La3ScNi8 (#8), neutral lanthanum-site vacancy (V_La) (next to 1 La, 12 Ni and 3 Sc), 36-atom host supercell
functional: N12
density of states N(E) averaged over approximately EF ± 0.4 eV: 0.667 states/eV per atom

TiNb2C2 (#15), silicon-for-carbon substitution (Si_C), 1/12 substitution
functional: GAM
density of states N(E) averaged over approximately EF ± 0.4 eV: 0.540 states/eV per atom

Hf4Pd4Te15Cl (#156)
functional: r²SCAN+rVV10
density of states N(E) averaged over approximately EF ± 0.4 eV: 0.354 states/eV per atom

U4Pd3PtAu16 (P-43m)
functional: DFT (PBEsol)
density of states N(E) averaged over approximately EF ± 0.4 eV: 1.482 states/eV per atom
near-EF spin polarization: 64.60 %
highest spin magnetic moment among all atomic sites: 2.146 μB